Calculated properties

| Compound | Symmetry | Functional | Remark | Formation enthalpy [eV atom⁻¹] |
|---|---|---|---|---|
| Ga7P2Bi2Sb3 | R3m | PET-OMat-S (machine-learned potential) | - | -0.09 |
| NbTiN | P4/nmm | RPA@r2SCAN | - | -0.87 |
| Mn2Pd4InP | R-3m | HSE06 | doubtful: it includes the strain energy of another functional's geometry | -0.62 |
| Hf3Nb2C3N2 | I4/mmm | N12 | - | -1.15 |
| Mn23B2C4 | Imm2 | PBE | - | -0.13 |
| Pb5SSe4 | C2/m | LAK | doubtful: it includes the strain energy of another functional's geometry | -0.68 |
| Li2NbF6 | P312 | MS-B86bl | - | -2.77 |
| MoRuCoSi3 | Pmm2 | PBEsol | - | -0.35 |
| B4NPAs2 | P-4m2 | RPA@r2SCAN | - | -0.08 |
| BaYAs | I4/mmm | PET-MAD-S 1.6 (machine-learned potential) | - | -1.12 |
| ordered In0.625Ga0.375N | C2/m | r2SCAN | doubtful: two programs disagree under PBEsol | 0.04 |
| Au7Al3 | C2/m | PBEsol | - | -0.29 |